formula  symmetry  case  method  remark  formation energy [eV/atom]
Al2BN3  Amm2  -  vdW-DF-C09  doubtful: it includes the strain energy of another functional's geometry  -1.22
thallium bismuth telluride (TlBiTe2)  R-3m, rhombohedral  -  RPBE  doubtful: it includes the strain energy of another functional's geometry  -0.34
CNTi2  R-3m, rhombohedral  -  r2SCAN meta-GGA  doubtful: it includes the strain energy of another functional's geometry  -1.53
TaWS4  Cm  sheet, 1 layer  PET-OMat-S (machine-learned potential)  doubtful: it includes the strain energy of another functional's geometry  -0.94